Cr₄Al₁₃Si₄ (I4̄m2), point defect As(Si), substituted fraction x = 1/8 | r2SCAN | density of states within about 0.4 eV of the Fermi level 0.337 states/eV per atom | spin polarisation near the Fermi level -3.31 % | net spin moment of the cell 3.967 μB | largest spin moment on one atom 0.610 μB
Mo₃VS₃Te₅ (P1), point defect Ta(Mo) (site 1 of 3), substituted fraction x = 1/6 | mBEEF | density of states within about 0.4 eV of the Fermi level 0.467 states/eV per atom
NbW₃S₄Te₄ (Pm), point defect Fe(W) (next to 1 S), substituted fraction x = 1/6 | PBEsol | density of states within about 0.4 eV of the Fermi level 0.344 states/eV per atom | spin polarisation near the Fermi level 14.43 % | net spin moment of the cell 1.421 μB | largest spin moment on one atom 1.788 μB
TiCo₂NiSi₂ (P2₁/m) | r2SCAN | density of states within about 0.4 eV of the Fermi level 0.609 states/eV per atom
Y5Sb3 (P63/mcm), neutral Y vacancy (15-fold site), 32-atom cell | LDA | density of states within about 0.4 eV of the Fermi level 0.853 states/eV per atom
C14 Laves phase NbCo₂, point defect Ta(Nb), substituted fraction x = 1/12 | r²SCAN+rVV10 | density of states within about 0.4 eV of the Fermi level 1.144 states/eV per atom | spin polarisation near the Fermi level -19.73 % | net spin moment of the cell 45.42 μB | largest spin moment on one atom 1.804 μB
La2RhSe (R-3m) | PBEsol | density of states within about 0.4 eV of the Fermi level 0.517 states/eV per atom
Ni₂GaS₃ (Cc) | PBEsol | density of states within about 0.4 eV of the Fermi level 0.753 states/eV per atom
TiPd9Al2 (P4/mmm) | PBEsol | density of states within about 0.4 eV of the Fermi level 0.621 states/eV per atom
Fe₂AgS₃ (Cmce), point defect Bi(S) (4-fold site), substituted fraction x = 1/12 | r²SCAN+rVV10 | density of states within about 0.4 eV of the Fermi level 0.397 states/eV per atom | spin polarisation near the Fermi level -28.18 % | net spin moment of the cell 30.73 μB | largest spin moment on one atom 3.554 μB
Mo₆Cr₇ (R3̄m), point defect Ta(Mo) (8-fold site), substituted fraction x = 1/24 | PBEsol | density of states within about 0.4 eV of the Fermi level 1.122 states/eV per atom
K2AgCuF6 (I4/mmm), neutral K vacancy, 30-atom cell | v2-sregTM (remark: doubtful: the cells may differ in a second way, such as a distortion that only some of them made, so their differences needn't come from the stated change) | density of states within about 0.4 eV of the Fermi level 0.300 states/eV per atom
TiPt2SSe5 (P3m1) | r²SCAN+D3(BJ) | density of states within about 0.4 eV of the Fermi level 0.187 states/eV per atom
ZrTiSe4 (P2/m), Na substituting for Ti, 12.5% Na | SCAN+rVV10 | density of states within about 0.4 eV of the Fermi level 0.262 states/eV per atom
Zr₃SnTe₈ (P6₃mc) | rMS-RPBEl | density of states within about 0.4 eV of the Fermi level 0.369 states/eV per atom
CoAlSi (P2₁/m) | r²SCAN+rVV10 (remark: doubtful: the average over energy may be far from the value at the Fermi level itself, and can even change the other way) | density of states within about 0.4 eV of the Fermi level 0.424 states/eV per atom
SnSTe (I41md) | r²SCAN-L | density of states within about 0.4 eV of the Fermi level 0.330 states/eV per atom
SrMg4AgZn2 (R-3m) | HSE06 | density of states within about 0.4 eV of the Fermi level 0.370 states/eV per atom | shear modulus (Hill average) 19.91 GPa | Young's modulus (Hill average) 50.06 GPa | elastic constant C11 77.59 GPa | elastic constant C12 21.99 GPa | elastic constant C13 19.33 GPa
La₃GeSe₂ (C2/m), point defect Si(Ge), substituted fraction x = 1/5 | r2SCAN | density of states within about 0.4 eV of the Fermi level 0.351 states/eV per atom
Heusler MnCo₂Sn, point defect Li(Co), with 25% lithium | HISS | density of states within about 0.4 eV of the Fermi level 0.291 states/eV per atom | spin polarisation near the Fermi level -39.76 % | net spin moment of the cell 14.06 μB | largest spin moment on one atom 4.336 μB
Hf₃TaN₄ (Pmm2), point defect Zr(Hf) (site 2 of 3), substituted fraction x = 1/12 | MS-B86bl | density of states within about 0.4 eV of the Fermi level 0.311 states/eV per atom
NbMo₄Pt₂Cu (P4̄m2), point defect Ag(Cu), substituted fraction x = 1/4 | HSE06 | density of states within about 0.4 eV of the Fermi level 0.563 states/eV per atom
HfTi3VN5 (Cm), neutral V-on-Ti antisite (site 3 of 3), 30-atom cell | rVV10 | density of states within about 0.4 eV of the Fermi level 0.433 states/eV per atom
HfZr₆C₂N₅ (Imm2), point defect O(N) (site 4 of 5), substituted fraction x = 1/10 | r2SCAN | density of states within about 0.4 eV of the Fermi level 0.266 states/eV per atom